[TPSS] ordered Sr0.5Ca0.5Mg2AsP (Cmmm): electron effective mass = 0.28 m_e
[r2SCAN+D3(BJ)] ordered W0.6Mo0.4S1.4Se0.6 (Cm), nanosheet, 1 layer: electron effective mass = 0.40 m_e
[HLE16] CaMgF4 (P4/mmm): electron effective mass = 0.86 m_e
[r2SCAN] ordered Sr0.5Ca0.5TiO3 (I-42m) (remark: doubtful): electron effective mass = 0.84 m_e
[r2SCAN+rVV10] Pb2CdSTe2 (P-3m1): electron effective mass = 0.20 m_e
[HSE06] YInSe2 (R3m): electron effective mass = 0.46 m_e
[PBEsol] ordered CsAg2Br0.5Cl2.5 (Amm2): electron effective mass = 0.41 m_e
[r2SCAN] CaZn2TeO6 (R3): electron effective mass = 0.34 m_e
[r2SCAN] B4CO4 (I-4): electron effective mass = 0.54 m_e
[LDA] LiTlCl4 (C2/m), sheet, 2 layers: electron effective mass = 0.53 m_e
[PBEsol] ordered Cs0.875Na0.125Te (Cm): electron effective mass = 0.76 m_e
[HSE06] palmierite-type strontium orthovanadate: electron effective mass = 1.86 m_e
[PBEsol+D3] HMgOF (Pmn2_1): electron effective mass = 0.46 m_e
[r2SCAN] Li2SrSe2 (P-3m1): electron effective mass = 0.62 m_e
[rVV10] Hf2S3Se (Pm), sheet, 1 layer: electron effective mass = 0.41 m_e
[r2SCAN] SnPb3Se2Te2 (Fmm2) (remark: doubtful: the gap is so narrow that the bands may be inverted): electron effective mass = 0.19 m_e
[HISS] In2SSe2 (C2/m): electron effective mass = 0.17 m_e
[HSE06] MgNiO3 (R-3): electron effective mass = 2.78 m_e
[PBEsol] InAl2P2Sb (Imm2): electron effective mass = 0.14 m_e
[PBEsol] ordered MgTe0.75S0.25 (Cm): electron effective mass = 0.23 m_e
[PBEsol+D3] K2Cd2F2BrCl3 (Pm): electron effective mass = 0.48 m_e
[HSE06] Al2AsN (Cm): electron effective mass = 0.22 m_e
[rSCAN] Mg4ZrTi3O12 (P-1) (remark: doubtful): electron effective mass = 1.03 m_e
[rev-vdW-DF2] Cs2CaI4 (I4/mmm): electron effective mass = 0.34 m_e
[SOGGA] Mn2Ti3O8 (C2/m) (remark: not the ground state): electron effective mass = 1.24 m_e
[r2SCAN+D3(BJ)] PtPdS4 (C2/m): electron effective mass = 0.53 m_e
[BLYP] ordered TlAl0.5Ga0.5Se2 (I-42m): electron effective mass = 0.34 m_e
[vdW-DF2] AsSe2 (C2/m), nanosheet, 1 layer: electron effective mass = 0.38 m_e
[TM] SrAs2SeS3 (P1): electron effective mass = 0.37 m_e
[r2SCAN] K2SbBr5 (C2): electron effective mass = 0.51 m_e
[mTASK] ordered PdSi0.5Ge0.5Se3 (Cm): electron effective mass = 0.49 m_e
[rev-vdW-DF2] ordered Sb2S1.5Se1.5 (Pmc2_1), nanosheet, 2 layers: electron effective mass = 0.28 m_e